DFT results

r2SCAN+D3(BJ) run on PdAu4Ag4(001) in I4/mmm, 8.0 Å film finished: surface energy = 1.53 J/m2
PBEsol run on ferberite (iron tungstate) in P2/c, (001) facet, 4.9 Å film finished: surface energy = 0.87 J/m2
HSE06 run on LuCu2Si2(100) in I4/mmm, 7.7 Å film (remark: doubtful: it includes the strain energy of another functional's geometry) finished: surface energy = 1.80 J/m2
SOGGA run on Sc3Te4(110) in C2/m, 7.8 Å film (remark: doubtful: it includes the strain energy of another functional's geometry) finished: surface energy = 0.70 J/m2
CHGNet 0.3.0 (machine-learned potential) run on CoRhF6(11-20) in R-3, 9.9 Å film finished: surface energy = 0.51 J/m2
HSE06 run on YNbSn in P4/nmm, (100) surface, 4.2 Å film (remark: doubtful: it includes the strain energy of another functional's geometry) finished: surface energy = 1.57 J/m2
r2SCAN+rVV10 run on ZrMo4(100) in I4/m, 3.6 Å film finished: surface energy = 3.05 J/m2
r2SCAN+SOC run on Rh2Pd(100) in I4/mmm, 5.4 Å film finished: surface energy = 2.35 J/m2
r2SCAN+D3(BJ) run on K4ThO4(010) in C2/m, 3.7 Å film (remark: doubtful: it includes the strain energy of another functional's geometry) finished: surface energy = 0.62 J/m2
r2SCAN run on Pd3S(100) in Cmcm, 14.6 Å film finished: surface energy = 1.37 J/m2
HSE12 run on Zr5Ti4Ir4 in I4/m, (110) surface, 14.9 Å film (remark: doubtful: it includes the strain energy of another functional's geometry) finished: surface energy = 2.32 J/m2
rVV10 run on MgZrCo(110) in Cmcm, 12.4 Å film (remark: doubtful: it includes the strain energy of another functional's geometry) finished: surface energy = 1.74 J/m2
PET-OMat-S (machine-learned potential) run on scandium vanadate(010) in P2/c, 5.2 Å film finished: surface energy = 0.23 J/m2
SevenNet-l3i5 (machine-learned potential) run on ordered Cd0.2Hg0.2Zn0.6Se(100) in Imm2, 8.2 Å film finished: surface energy = 0.27 J/m2
r2SCAN+rVV10 run on Ni3Sn in I4/mmm, (100) surface, 3.8 Å film finished: surface energy = 2.03 J/m2
WC run on Sr2CaIn2As4(110) in C2/m, 8.1 Å film (remark: doubtful: it includes the strain energy of another functional's geometry) finished: surface energy = 0.73 J/m2